{"formula": "GaN(10-10) with OH singly capping each uppermost Ga and H singly capping each uppermost N, at an adsorbed HF loading of 6.1 per nm²", "case": "lateral cell area of 0.99 nm²", "xc": "r2SCAN+rVV10", "remark": "a rebuilt layer, which a real surface needn't reach", "mean Bader charge before the modification (surface O bonded to 1 H of the added atoms) [e]": -1.26, "mean Bader charge after the modification (surface O bonded to 1 H of the added atoms) [e]": -1.22}
{"formula": "4H-SiC(000-1), with one H on each top C atom, after adsorbing 6.1 HCl per nm²", "case": "0.98 nm² cell", "xc": "r2SCAN+rVV10", "remark": "a rebuilt layer, which a real surface needn't reach; on the hexagonally stacked one of this polytype's two terraces", "mean Bader charge before the modification (surface C bonded to 1 H of the added atoms) [e]": -2.54, "mean Bader charge after the modification (surface C bonded to 1 H of the added atoms) [e]": -1.84, "mean length of the intact back bonds to Si before the modification (surface C bonded to 1 H of the added atoms) [Å]": 1.879, "mean length of the intact back bonds to Si after the modification (surface C bonded to 1 H of the added atoms) [Å]": 1.860}
{"formula": "Ge(110), with one H on each top Ge atom, after adsorbing 2.9 HCl per nm²", "case": "1.36 nm² cell", "xc": "r2SCAN+rVV10", "remark": "a rebuilt layer, which a real surface needn't reach", "mean Bader charge before the modification (surface Ge bonded to 1 H of the added atoms) [e]": 0.15, "mean Bader charge after the modification (surface Ge bonded to 1 H of the added atoms) [e]": 0.48, "mean length of the intact back bonds to Ge before the modification (surface Ge bonded to 1 H of the added atoms) [Å]": 2.441, "mean length of the intact back bonds to Ge after the modification (surface Ge bonded to 1 H of the added atoms) [Å]": 2.427}